Computed values

rev-vdW-DF2//r²SCAN+rVV10 run on bare Cu(111) surface, inhibitor layer of pinacolborane (bound by HBpin → BC6H12O2* + ½ H2), 1.48 nm² cell (remark: r2SCAN+rVV10 missed its lab check on layers' densities and losses) finished: reaction energy per added molecule from 0 to 0.7 per nm² = -0.21 eV, reaction energy per added molecule from 0.7 to 1.3 per nm² = -0.33 eV, reaction energy per added molecule from 1.3 to 2 per nm² = -0.26 eV, reaction energy per added molecule from 2 to 2.7 per nm² = -0.22 eV, reaction energy per added molecule from 2.7 to 3.4 per nm² = 3.14 eV